Calculated properties

hexagonal Hf4ZnAlN2 (P-6m2)
functional: LDA (VWN)
density of electronic states g(E) within roughly 0.2 eV on either side of the Fermi level: 0.304 states/eV per atom

trigonal NbW3CN3 (P3m1)
functional: GGA-PBEsol
density of electronic states g(E) within roughly 0.2 eV on either side of the Fermi level: 0.381 states/eV per atom
VRH shear modulus G: 194.3 GPa
E_Hill: 498.6 GPa
elastic modulus C11: 656.5 GPa
elastic modulus C12: 204.9 GPa
elastic modulus C13: 243.9 GPa

trigonal TaRe2S5Se (P3m1)
functional: BEEF-vdW
density of electronic states g(E) within roughly 0.2 eV on either side of the Fermi level: 0.788 states/eV per atom
spin polarization near the Fermi level: 22.01 %
maximum site-projected spin moment: 0.535 μ_B

hexagonal Ru5Ni (P-6m2)
functional: OFR2
density of electronic states g(E) within roughly 0.2 eV on either side of the Fermi level: 0.963 states/eV per atom